Computed values

Within RPBE//rev-vdW-DF2, Rh(CO) on Al/Rh-terminated RhAl(110) (remark: the same calculation in rev-vdW-DF2 missed its lab check) is found to have a formation energy (against Rh(s), CH4(g), H2O(g) and H2(g)) of 1.80 eV.